Simulation summary

Crystal, Symmetry, Theory, Result
MgAgVO4, #82, GGA-PBEsol, static refractive index n(0) averaged over directions 1.972; signed birefringence (nε − nω) -0.315
La2PbSnO6, #148, GGA-PBEsol, static refractive index n(0) averaged over directions 2.281; signed birefringence (nε − nω) -0.197
SrCa2As2, P-3m1, GGA-PBEsol, static refractive index n(0) averaged over directions 2.738
SrPbHf2O6, #44, GGA-PBEsol, static refractive index n(0) averaged over directions 2.322
Zr2N2O, #139, GGA-PBEsol, static refractive index n(0) averaged over directions 2.432
Al3PAs2, #44, GGA-PBEsol, static refractive index n(0) averaged over directions 3.023
RbKO, R-3m, GGA-PBEsol, static refractive index n(0) averaged over directions 1.844
Ba2BN2Cl, #166, GGA-PBEsol, static refractive index n(0) averaged over directions 1.917; signed birefringence (nε − nω) 0.019